DFT results

* amorphous InGaZnO4 quenched at 270 K/ps, In atom (bonded to 5 O at 2.13 to 2.21 Å), pristine structure from quench run 8: HSE06 on r2SCAN geometries (remark: such values missed their lab check, which had only other elements; a learned potential made the glass; the sign means little, as η is near 1) ¹¹⁵In NMR quadrupolar coupling parameter C_Q 251 MHz